- Ge2Sb2S5 (space group Cm): PBEsol formation energy -0.25 eV atom⁻¹
- BaSrZr2O6 (space group Fm-3m): WC (remark: doubtful: it includes the strain energy of another functional's geometry) formation energy -3.46 eV atom⁻¹
- WTaS4 (space group P2/m): PET-MAD-S 1.6 (machine-learned potential) (remark: doubtful: it includes the strain energy of another functional's geometry) formation energy -0.92 eV atom⁻¹
- HgZnSeTe (space group R3m): PBEsol formation energy -0.26 eV atom⁻¹
- Hf2ZrSnS8 (space group I-42m): PBE formation energy -1.10 eV atom⁻¹
- InGa3S4 (space group P3m1): PBE+D3 (remark: doubtful: it includes the strain energy of another functional's geometry) formation energy -0.71 eV atom⁻¹
- CaCuSi (space group P-62m): r2SCAN (remark: doubtful: it includes the strain energy of another functional's geometry) formation energy -0.27 eV atom⁻¹
- IrNiGeSi (space group Pm): SevenNet-0 (machine-learned potential) (remark: doubtful: it relaxed to a cell whose proportions differ from the given one's by over 8%) formation energy -0.49 eV atom⁻¹
- Pb3SrNb2O9 (space group P-3m1): PBEsol formation energy -2.18 eV atom⁻¹
- Zr2Al3C4 (space group P63/mmc): PET-OMAD-S (machine-learned potential) formation energy -0.52 eV atom⁻¹
- Mn4SeTe3 (space group P-6m2): MACE-MPA-0 (machine-learned potential) formation energy -0.20 eV atom⁻¹
- Ta4Nb2N3 (space group Cm): PBEsol formation energy -1.08 eV atom⁻¹
- Ti2ZrC3 (space group I4/mmm): rSCAN (remark: doubtful: it includes the strain energy of another functional's geometry) formation energy -0.96 eV atom⁻¹
- CSi9 (space group Imm2): PET-OMat-S (machine-learned potential) formation energy 0.11 eV atom⁻¹
- In2GaN3 (space group Cm): PBE (remark: doubtful: it includes the strain energy of another functional's geometry) formation energy -0.01 eV atom⁻¹
- skutterudite cobalt triantimonide: PBE formation energy -0.18 eV atom⁻¹; vs expt.: formation enthalpy = -16 kcal/mol (single crystal, 298 K)
- SnBr2 (space group Pnma): rev-vdW-DF2 formation energy -1.03 eV atom⁻¹; vs expt.: formation enthalpy = -63.6 kcal/mol (single crystal, 298 K)
- AgIn2N (space group P4/mmm): PBE (remark: doubtful: it includes the strain energy of another functional's geometry) formation energy 0.75 eV atom⁻¹
- Pb2Si2CGe3 (space group Cmm2): r2SCAN (remark: doubtful: it includes the strain energy of another functional's geometry) formation energy 0.44 eV atom⁻¹
- W5Re12Mn12 (space group R3m): PBE formation energy 0.08 eV atom⁻¹
- WTaGe2Si2 (space group P4mm): LDA (remark: doubtful: it includes the strain energy of another functional's geometry) formation energy -0.28 eV atom⁻¹
- hafnium germanate (space group P-4m2): r2SCAN (remark: doubtful: it includes the strain energy of another functional's geometry) formation energy -2.50 eV atom⁻¹
- carbon dioxide (space group C2/c): PBEsol formation energy -0.89 eV atom⁻¹
- BaCrSb2 (space group I4/mmm): LDA (remark: doubtful: it includes the strain energy of another functional's geometry) formation energy -0.30 eV atom⁻¹